Calculated properties

a-InGaZnO4 obtained at a quenching rate of 270 K ps⁻¹, Zn atom (bonded to 4 O; 3.93 Å from the defect) (the lower in coupling of 2 such) at an O vacancy holding one H (charge +1; as H on metal; the missing O was bonded to 1 In, 1 Ga and 2 Zn; nearest metals Zn at 1.6 Å, In at 2.2 Å, Zn at 2.6 Å, Ga at 3.1 Å and In at 3.4 Å) by LAK on r2SCAN geometries (remark: such values missed their lab check; a learned potential made the glass; includes a lasting rearrangement of the glass) -> nuclear quadrupole coupling constant C_Q of ⁶⁷Zn 16.0 MHz